## monoclinic GePSe [C2/m]
r²SCAN+D3(BJ) results
conduction-band effective mass: 0.67 mₑ

## TeAsI [P21/m], +2.4% biaxial strain in the (100) plane
HLE16 results
remark: doubtful
conduction-band effective mass: 0.47 mₑ

## Zr3HfO8 [Pmm2]
r²SCAN results
conduction-band effective mass: 0.87 mₑ

## tetragonal Li5HCl4 [I4/mmm]
GGA-PBEsol results
conduction-band effective mass: 0.94 mₑ

## rhombohedral CsNa2Sb [R3m]
r²SCAN results
conduction-band effective mass: 0.16 mₑ

## WS3 [Pbcn], at 0.5 GPa
rev-vdW-DF2 results
conduction-band effective mass: 0.37 mₑ

## hexagonal WMo3Se8 [P-6m2]
MGGAC results
conduction-band effective mass: 0.61 mₑ

## C6H10S2 [P21/c]
DFT-LDA results
remark: doubtful
conduction-band effective mass: 0.83 mₑ

## Mg2SiS4 [P-3m1]
HSE results
conduction-band effective mass: 0.32 mₑ

## K4HgP2 [R-3m], +1% biaxial strain in the (11-20) plane
GLLB-SC results
conduction-band effective mass: 0.38 mₑ

## monoclinic CCl3F3Ge [C2/m]
BEEF-vdW results
remark: doubtful
conduction-band effective mass: 2.28 mₑ

## hexagonal N [P63/mmc]
rev-vdW-DF2 results
conduction-band effective mass: 1.80 mₑ

## orthorhombic TiWO5 [Pmc21], uniaxial strain ε = +1.5% along [100]
GGA-PBEsol results
conduction-band effective mass: 1.06 mₑ

## orthorhombic ZnSiSb2 [Pna21]
GGA-PBEsol results
remark: doubtful
conduction-band effective mass: 0.13 mₑ

## monoclinic C5FeTe5 [C2/c]
DFT-LDA results
conduction-band effective mass: 2.69 mₑ

## monoclinic Cd2LuSbO6 [C2/m], at the lattice parameters of Ca2LuSbO6
mBJ results
conduction-band effective mass: 0.34 mₑ

## triclinic C4H5N3O2 [P1], pressure: 6 GPa
HSE06+D3 results
remark: doubtful
conduction-band effective mass: 2.15 mₑ

## MgZn4S4Te [I-4m2]
r²SCAN results
conduction-band effective mass: 0.20 mₑ

## cotunnite-type CdF2, biaxially strained by +3% in the (010) plane, cell otherwise fixed
BEEF-vdW results
conduction-band effective mass: 0.37 mₑ
experiment: unstrained CdF2 (Fm-3m): electron mass = 0.4 m_e

## monoclinic C7H7NO2S4 [P21/c], pressure: 1 GPa
r²SCAN+D3(BJ) results
remark: doubtful
conduction-band effective mass: 3.23 mₑ

## triclinic Rb2TeSeS4 [P1], uniaxial strain ε = -1.2% along [001]
r²SCAN results
conduction-band effective mass: 0.85 mₑ

## B4NP2As [Pmm2]
r²SCAN results
conduction-band effective mass: 0.32 mₑ

## monoclinic CaTiCl5 [C2/c]
HSE results
remark: doubtful
conduction-band effective mass: 2.73 mₑ

## tetragonal HfZrO4 [P-4m2], biaxially strained by +2.4% in the (001) plane
GGA-PBEsol results
conduction-band effective mass: 0.76 mₑ

## Mg2Cd8S6TeSe3 [Pm], at 2 GPa
r²SCAN results
conduction-band effective mass: 0.16 mₑ

## tetragonal C6H8FNTe2 [P41]
r²SCAN+D3(BJ) results
remark: doubtful
conduction-band effective mass: 1.74 mₑ

## tetragonal LaYSc2O6 [P4/mmm]
SCAN results
conduction-band effective mass: 0.62 mₑ

## Ge2ZrF8 [C2/m]
r²SCAN+rVV10 results
remark: doubtful
conduction-band effective mass: 1.74 mₑ

## monoclinic CaNa2I4 [C2/m]
r²SCAN results
remark: doubtful
conduction-band effective mass: 0.84 mₑ

## trigonal In3Y4BN8 [P3m1], pressure: 5 GPa
GGA-PBEsol results
remark: doubtful: the gap is so narrow that the bands may be inverted
conduction-band effective mass: 0.13 mₑ

## triclinic C14H4Se12 [P-1], at the lattice parameters of C14H4S12
rVV10 results
conduction-band effective mass: 1.79 mₑ

## BaSrCd4O6 [C2/m]
r²SCAN results
conduction-band effective mass: 0.25 mₑ